First-principles data

IKO₆Sb₄ [P6/mmm] was studied in r²SCAN, where its mean electron mass equals 0.68 electron masses.
Within r2SCAN+U, Ni₁₅O₂₈ [P1̄] is found to have a mean electron mass of 2.40 electron masses.
Within r2SCAN+rVV10, C10H12F6NO2P [P-1] is found to have a mean electron mass of 5.00 electron masses.
perovskite dysprosium orthochromite was studied in r2SCAN+U, where its mean electron mass equals 1.30 electron masses.
Within r²SCAN, MgMnIn4S8 [R3m] is found to have a mean electron mass of 0.17 electron masses.
Within r²SCAN, hexagonal disodium carbonate is found to have a mean electron mass of 0.61 electron masses.
Within r²SCAN, LaF3 [Pmmn] is found to have a mean electron mass of 6.80 electron masses.
Cs₂O₁₁Sb₄ [C2/m] was studied in r²SCAN, where its mean electron mass equals 0.39 electron masses.